* amorphous Ga-Zn oxide (Ga:Zn = 1:5), O atom (bonded to 1 Ga and 3 Zn; 2.92 Å from the defect) at an O vacancy (charge +2; the missing O was bonded to 1 Ga and 3 Zn; nearest metals Zn at 1.8 Å, Zn at 2.1 Å, Zn at 2.3 Å, Ga at 2.5 Å and Zn at 3.2 Å): LAK on r2SCAN geometries (remark: such values missed their lab check; a learned potential made the glass) C_Q(¹⁷O) -3.21 MHz
* amorphous multicomponent oxide with In, Ga and Zn cations in a mole ratio of 1:3:2, O atom (bonded to 1 In, 1 Ga and 2 Zn; 2.93 Å from the defect) at an O vacancy (charge 0; the missing O was bonded to 1 In and 2 Ga; nearest metals Ga at 1.6 Å, Ga at 1.8 Å, In at 2.5 Å, Ga at 3.0 Å and Zn at 3.2 Å): HSE06 on r2SCAN geometries (remark: such values missed their lab check; a learned potential made the glass; the sign means little, as η is near 1) C_Q(¹⁷O) -2.25 MHz
* amorphous In-Ga oxide (In:Ga = 1:5), O atom (bonded to 3 Ga; 2.48 Å from the defect) at interstitial H (charge -1; as H on metal; nearest metals Ga at 1.6 Å, Ga at 1.9 Å, Ga at 2.6 Å, Ga at 2.9 Å and Ga at 3.0 Å): HSE06 on r2SCAN geometries (remark: such values missed their lab check; a learned potential made the glass; usually not the lowest form at this charge) C_Q(¹⁷O) 6.04 MHz
* amorphous In-Ga-Zn oxide (In:Ga:Zn = 2:3:1), O atom (bonded to 2 In, 1 Ga and 1 Zn; 3.77 Å from the defect) at interstitial H (charge -1; as H on metal; nearest metals Ga at 1.7 Å, In at 2.2 Å, Ga at 2.8 Å, Zn at 2.9 Å and In at 3.0 Å): HSE06 on r2SCAN geometries (remark: such values missed their lab check; a learned potential made the glass; usually not the lowest form at this charge; includes a lasting rearrangement of the glass) C_Q(¹⁷O) -2.57 MHz
* amorphous multicomponent oxide with In, Ga and Zn cations in a mole ratio of 1:3:6, O atom (bonded to 4 Zn; 3.35 Å from the defect) at interstitial H (charge +1; as a hydroxyl; nearest metals Ga at 2.4 Å, Ga at 2.5 Å, Zn at 2.6 Å, Zn at 2.7 Å and Ga at 2.9 Å): r2SCAN (remark: such values missed their lab check; a learned potential made the glass) C_Q(¹⁷O) 1.62 MHz, asymmetry parameter of the nuclear quadrupole interaction 0.89
* amorphous In-Ga-O with In:Ga = 2:1, O atom (bonded to 2 In and 1 Ga; 3.17 Å from the defect) at an O vacancy with one H 2.6 Å away (charge -1; as H on metal; the missing O was bonded to 2 In and 1 Ga; the metals nearest to the vacant site are In at 1.4 Å, In at 1.9 Å, Ga at 2.2 Å, In at 3.4 Å and In at 3.4 Å): LAK on r2SCAN geometries (remark: such values missed their lab check; a learned potential made the glass; metals trap two of the electrons, and in HSE06 such forms are almost never as stable as charge +1) C_Q(¹⁷O) 4.18 MHz
* amorphous In-Ga-O with In:Ga = 3:1, O atom (bonded to 2 In and 2 Ga at 1.88 to 2.38 Å), quenched structure 5, no defects: r2SCAN with semicore states (remark: such values missed their lab check; a learned potential made the glass) C_Q(¹⁷O) 2.87 MHz
* amorphous In-Ga-Zn oxide (In:Ga:Zn = 1:4:1), O atom (bonded to 1 In and 2 Ga; 2.54 Å from the defect) at an O vacancy holding one H (charge -1; as H on metal; the missing O was bonded to 1 In and 3 Ga; nearest metals Ga at 1.8 Å, Ga at 2.0 Å, In at 2.5 Å, Ga at 2.5 Å and Ga at 3.1 Å): LAK on r2SCAN geometries (remark: such values missed their lab check; a learned potential made the glass; metals trap two of the electrons, and in HSE06 such forms are almost never as stable as charge +1) C_Q(¹⁷O) 5.49 MHz